Simulation summary

At the r2SCAN+rVV10 level, a free-standing (111) slab of polar orthorhombic (Pca21) HfO2 with 5 cation layers (polar axis c, with 5 H2O taken up on each face per 45 Å² cell) (remark: not checked against measurements; some molecules are loosely bound and turn easily; sensitive to the arrangement of H) shows a vacuum level at the polarization's positive face minus that at its negative face of -3.21 eV and a change in ionisation energy from the bare film (from the bulk band edge, mean of both faces) of -0.67 eV.
According to RPBE on r2SCAN+rVV10 geometries, one Au atom on free-standing pristine monolayer 1H-WSe2, at 4% biaxial tension (remark: the same calculation in r2SCAN+rVV10 missed its lab check) has a binding energy (at its deepest site, against the free atom, positive if bound) of 0.27 eV and an energy relative to the free atom (at the transition state for passing through) of 2.37 eV.
At the r2SCAN+rVV10//rev-vdW-DF2 level, adsorbed CH3OH on Rh(111) with preadsorbed CO at 6.0 per nm² (1.01 nm² cell) (remark: the same calculation in rev-vdW-DF2 missed its lab check on clean surfaces; the slab's lower magnetic state isn't used) shows an adsorption energy (negative if bound) of -1.31 eV and a change in adsorption energy from the clean surface (positive if weaker) of -0.48 eV.
According to RPBE on r2SCAN+rVV10 geometries, one Cu atom adsorbed on free-standing monolayer h-BN with a six-atom (one-ring) hole whose 6 rim atoms are each capped by one H (remark: not checked against measurements) has a barrier to pass through the sheet from where it lands of 0.57 eV.